{"compound": "InGa2Al3P6", "space_group": "P3m1", "method": "GAM", "average ε∞": 8.148, "zero-frequency electronic refractive index (directional average)": 2.854}
{"compound": "orthorhombic PtPd₂", "space_group": "Cmcm, No. 63", "method": "PET-OMat-S (machine-learned potential)", "V/N [Å³ per atom]": 15.3}
{"compound": "hexagonal Ca₂Cu₂SiGe", "space_group": "P6̄m2, No. 187", "method": "HSE", "remark": "doubtful: it relaxed to a cell whose proportions differ from the given one's by over 8%; without LO-TO splitting", "highest phonon wavenumber at q = 0 (without LO–TO splitting) [cm⁻¹]": 301}
{"compound": "tetragonal Hf₂Ge", "space_group": "I4/mcm, No. 140", "system": "+1% [110] uniaxial strain, lateral dimensions fixed", "method": "r²SCAN", "mean distance to the closest neighbouring atom [Å]": 2.771, "shortest Hf–neighbor distance in the first coordination shell [Å]": 2.830, "distance from Hf to its farthest first-shell neighbor [Å]": 3.571}